Calculated properties

According to HSE06 on r2SCAN geometries, a Ga atom (bonded to 4 O; 3.88 Å from the defect) at interstitial H (charge -1; as a hydroxyl; nearest metals Ga at 2.3 Å, Zn at 2.4 Å, Zn at 2.7 Å, Zn at 2.8 Å and In at 3.0 Å) in amorphous In-Ga-Zn oxide (In:Ga:Zn = 1:3:6) (remark: such values missed their lab check; a learned potential made the glass; metals trap two of the electrons, and in HSE06 such forms are almost never as stable as charge +1) has a quadrupole coupling C_Q of ⁷¹Ga of 25.7 MHz. At the r2SCAN level, a Ga atom (bonded to 4 O; to 5 O without the defect; 2.16 Å from the defect) at an O vacancy holding one H (charge +1; as H on metal; the missing O was bonded to 4 Ga; nearest metals Ga at 1.8 Å, Ga at 2.0 Å, Ga at 2.2 Å, Ga at 2.2 Å and Ga at 3.3 Å) in amorphous In-Ga-O with In:Ga = 1:2 (remark: such values missed their lab check; a learned potential made the glass) shows a quadrupole coupling C_Q of ⁷¹Ga of 18.2 MHz and a field-gradient asymmetry η of 0.32.